Calculated properties

| Compound | Symmetry | Method | Result | measured |
|---|---|---|---|---|
| C7H11CuI2N2 | C2/m, #12 | r2SCAN+rVV10 shifted to the HSE06 gap | n (E ∥ b, λ = 589 nm) 1.81; n(589 nm) for E ⊥ bc 1.98; n_c(589 nm) 2.02 | - |
| Sb4O5Cl2 | P21/c, #14 | r2SCAN+rVV10 shifted to the HSE06 gap | refractive index at 589 nm in a direction 33° from the a axis 2.20; refractive index (589 nm, 24° from c) 2.25; n (E ∥ b, λ = 589 nm) 2.32 | - |
| TiBaKF6 | C2/c, #15 | r2SCAN+U shifted to the HSE06 gap | refractive index (589 nm, 14° from c) 1.44; refractive index at 589 nm in a direction 14° from the a axis 1.46; n (E ∥ b, λ = 589 nm) 1.46 | - |
| bismuth diselenide | C2/m, #12 | r2SCAN+rVV10 shifted to the HSE06 gap | refractive index (589 nm, 8° from c) 3.98; n (E ∥ b, λ = 589 nm) 4.76; principal refractive index at 589 nm (axis close to the bc-plane normal) 5.06 | - |
| CdSrBaSbP | Cmc21, #36 | r2SCAN+rVV10 shifted to the HSE06 gap | index of refraction along a at a wavelength of 589 nm 3.55; n (E ∥ b, λ = 589 nm) 3.55; n_c(589 nm) 3.75 | - |
| PaThSbN2 | I4mm, #107 | r2SCAN shifted to the HSE06 gap | RI at 589 nm (polarization ⊥ c) 4.05; n_c(589 nm) 4.40 | - |
| ZnBiO3 | P-1, #2 | r2SCAN shifted to the HSE06 gap | refractive index (589 nm, 18° from c) 2.60; index of refraction at 31° to the b-axis for a wavelength of 589 nm 2.81; refractive index at 589 nm in a direction 23° from the a axis 2.94 | - |
| Na3EuTi2Nb2O12 | P1 | r2SCAN shifted to the HSE06 gap | index of refraction at 27° to the b-axis for a wavelength of 589 nm 2.11; n_c(589 nm) 2.15; refractive index at 589 nm in a direction 27° from the a axis 2.18 | - |
| SrGa2As2O7 | R32 | r2SCAN shifted to the HSE06 gap | RI at 589 nm (polarization ⊥ c) 1.81; n_c(589 nm) 1.73 | - |
| Rb3CuTe2 | R-3c | r2SCAN+rVV10 shifted to the HSE06 gap | RI at 589 nm (polarization ⊥ c) 1.97; n_c(589 nm) 2.25 | - |
| CsGa3Se2O6F6 | P63mc, #186 | r2SCAN shifted to the HSE06 gap | RI at 589 nm (polarization ⊥ c) 1.68; n_c(589 nm) 1.60 | - |
| TeSeI2 | Cm, #8 | r2SCAN shifted to the HSE06 gap+SOC | refractive index (589 nm, 53° from c) 3.37; n (E ∥ b, λ = 589 nm) 3.96; refractive index at 589 nm in a direction 30° from the a axis 5.22 | - |
| Al2SbTe4 | P4/nnc, #126 | r2SCAN+rVV10 shifted to the HSE06 gap | RI at 589 nm (polarization ⊥ c) 4.66; n_c(589 nm) 3.40 | - |
| NpTeI | Pmmn, #59 | r2SCAN+rVV10 shifted to the HSE06 gap | index of refraction along a at a wavelength of 589 nm 2.88; n (E ∥ b, λ = 589 nm) 3.44; n_c(589 nm) 2.66 | - |
| ZnMg30CuO32 | P4/mmm, #123 | r2SCAN shifted to the HSE06 gap | RI at 589 nm (polarization ⊥ c) 1.67; n_c(589 nm) 1.70 | - |
| barium diselenide | Cm, #8 | r2SCAN+rVV10 shifted to the HSE06 gap | n (E ∥ b, λ = 589 nm) 2.35; refractive index (589 nm, 25° from c) 2.42; refractive index at 589 nm in a direction 46° from the a axis 3.31 | - |
| Y2CeCs3S6 | C2/m, #12 | r2SCAN+rVV10 shifted to the HSE06 gap | index of refraction at 589 nm for light polarized perpendicular to the ab-plane 2.02; n (E ∥ b, λ = 589 nm) 2.08; index of refraction along a at a wavelength of 589 nm 2.08 | - |
| CuK2Br5 | I4mm, #107 | r2SCAN+rVV10 shifted to the HSE06 gap | RI at 589 nm (polarization ⊥ c) 0.73; n_c(589 nm) 1.64 | - |
| NiYbO3 perovskite | P21/c, #14 | r2SCAN+U shifted to the HSE06 gap | n (E ∥ b, λ = 589 nm) 2.37; index of refraction at 589 nm for light polarized perpendicular to the ab-plane 2.53; index of refraction along a at a wavelength of 589 nm 2.60 | - |
| PuCe4S10 | I4/m, #87 | r2SCAN shifted to the HSE06 gap | RI at 589 nm (polarization ⊥ c) 4.98; n_c(589 nm) 4.89 | - |
| BaCdSbF | P4/nmm | r2SCAN+rVV10 shifted to the HSE06 gap | RI at 589 nm (polarization ⊥ c) 3.64; n_c(589 nm) 3.13 | - |
| CrFeKF6 | C2/c, #15 | r2SCAN+U shifted to the HSE06 gap | 589 nm index of refraction with vibration direction nearly normal to (001) 1.46; refractive index at 589 nm in a direction 3° from the a axis 1.48; n (E ∥ b, λ = 589 nm) 1.48 | - |
| Bi6Sr4Se13 | P21/m, #11 | r2SCAN+rVV10 shifted to the HSE06 gap | n_c(589 nm) 3.83; n(589 nm) for E ⊥ bc 4.60; n (E ∥ b, λ = 589 nm) 5.18 | - |
| PuCl4F | I4/m, #87 | r2SCAN+rVV10 shifted to the HSE06 gap | RI at 589 nm (polarization ⊥ c) 2.49; n_c(589 nm) 1.74 | - |
| Sn2Cd2AsP3 | C2, #5 | r2SCAN+rVV10 shifted to the HSE06 gap | index of refraction at 589 nm for light polarized perpendicular to the ab-plane 3.84; n (E ∥ b, λ = 589 nm) 3.86; index of refraction along a at a wavelength of 589 nm 3.91 | - |
| PuY2Li3Te6 | C2/m, #12 | r2SCAN+rVV10 shifted to the HSE06 gap | 589 nm index of refraction with vibration direction nearly normal to (001) 2.87; refractive index at 589 nm in a direction 6° from the a axis 3.06; n (E ∥ b, λ = 589 nm) 3.12 | - |
| LaCaNaF6 | P3, #143 | r2SCAN shifted to the HSE06 gap | RI at 589 nm (polarization ⊥ c) 1.50; n_c(589 nm) 1.51 | - |
| Mo4ErRb5O16 | P2/c, #13 | r2SCAN shifted to the HSE06 gap | refractive index (589 nm, 51° from c) 1.84; refractive index at 589 nm in a direction 28° from the a axis 1.85; n (E ∥ b, λ = 589 nm) 1.86 | - |
| MoAgTlO5 | C2/c, #15 | r2SCAN shifted to the HSE06 gap | n(589 nm) for E ⊥ bc 2.14; n (E ∥ b, λ = 589 nm) 2.35; n_c(589 nm) 2.36 | - |
| BiRbClF3 | C2/m, #12 | r2SCAN shifted to the HSE06 gap | refractive index (589 nm, 20° from c) 1.65; n (E ∥ b, λ = 589 nm) 1.67; refractive index at 589 nm in a direction 34° from the a axis 1.72 | - |
| AuAgO2 | C2/m, #12 | r2SCAN+rVV10 shifted to the HSE06 gap | refractive index at 589 nm in a direction 19° from the a axis 2.42; n (E ∥ b, λ = 589 nm) 2.98; refractive index (589 nm, 42° from c) 3.54 | - |
| barite-type plumbous sulfate | - | r2SCAN shifted to the HSE06 gap | index of refraction along a at a wavelength of 589 nm 1.92; n (E ∥ b, λ = 589 nm) 1.89; n_c(589 nm) 1.90 | refractive index = 1.89 (anglesite, at 589 nm), refractive index = 1.88 (anglesite, at 589 nm, birefringent) |